DFT results

We ran GGA-PBEsol on rocksalt GeSe (Fm-3m) (-1.5% biaxial strain in the (001) plane) and found that its energy relative to the unstrained cell is 6.306 meV/atom and its mean in-plane stress, positive in tension is -3.201 GPa.
We ran GFN1-xTB (tight binding) on ZrTi3O8 (P-4m2) (-1.5% uniaxial strain along [001]) and found that its energy relative to the unstrained cell is 0.485 meV/atom and its uniaxial stress, positive in tension is -0.970 GPa.
We ran WC on In7AlAs8 (Pmm2) (+4.5% biaxial strain in the (001) plane) and found that its energy relative to the unstrained cell is 23.34 meV/atom and its mean in-plane stress, positive in tension is 2.885 GPa.
We ran vdW-DF-C09 on BAlSb2 (R3m) (+1% biaxial strain in the (0001) plane) and found that its energy relative to the unstrained cell is 2.038 meV/atom and its mean in-plane stress, positive in tension is 1.320 GPa.
When Ge2ZrTiO8 (P2) (+1.5% biaxial strain in the (001) plane, other dimensions held) is calculated with r²SCAN, the energy relative to the unstrained cell is 6.736 meV/atom and the mean in-plane stress, positive in tension is 6.333 GPa.
We ran PET-OMat-S (machine-learned potential) on Fe9PtPd2 (Cmmm) (+5.4% shear strain between [100] and [010]) and found that its energy relative to the unstrained cell is 1.110 meV/atom and its shear stress is 0.671 GPa.
We ran MACE-MPA-0 (machine-learned potential) on W2IrPt (Pmm2) (+1% uniaxial strain along [010]) and found that its energy relative to the unstrained cell is 2.219 meV/atom and its uniaxial stress, positive in tension is 4.632 GPa.
When SnSb2Te4 (I-4m2) (-3% uniaxial strain along [001], other dimensions held) is calculated with PET-OMAD-S (machine-learned potential), the energy relative to the unstrained cell is 10.01 meV/atom and the uniaxial stress, positive in tension is -3.480 GPa.